Calculated properties

ordered BeSn<sub>0.5</sub>Si<sub>0.5</sub>As<sub>2</sub> in #82 by QSGW => computed largest energy gap near the Fermi level 1.498 eV, computed ε(lowest unoccupied) − ε(highest occupied) 1.498 eV
W<sub>5</sub>MoIr<sub>5</sub>Cu in #6, neutral Ir on the W site (IrW) (site 3 of 5), 24-atom host supercell, chemical potentials taken from the elemental phases by SOGGA (remark: doubtful: it includes the strain energy of another functional's geometry) => formation energy -0.04 eV
BaCaLa (100) surface in #129, 3.9 Å slab by r2SCAN => nearest-neighbor distance averaged over all atoms 3.564 angstrom, shortest interatomic distance 3.369 angstrom
Au<sub>4</sub>Si, (110) film, approx. thickness 8 Å, Cu instead of the outermost Au by r2SCAN => CBM depth below vacuum 4.73 eV